* amorphous InGaZnO4, O atom (bonded to 3 Ga; 3.66 Å from the defect) at an O vacancy holding two H (charge +2; as one H on metal and a hydroxyl; the missing O was bonded to 2 In and 1 Ga; nearest metals Ga at 1.8 Å, In at 2.1 Å, In at 3.0 Å, Ga at 3.7 Å and Ga at 3.7 Å): r2SCAN (remark: not checked against measurements; a learned potential made the glass; without the cell's charged background, about 0.2 eV higher per unit of positive charge; with the core hole its sign may differ) initial-state contribution to the O 1s binding energy shift from the average over O atoms in the defect-free film 0.73 eV, initial-state O 1s core-level shift (CLS) from the same atom's binding energy in the pristine structure -0.01 eV